Calculated properties

According to r2SCAN+rVV10, antimony phosphide (SbP) (space group C2/m) has a formation energy from the elements of 0.07 eV/atom.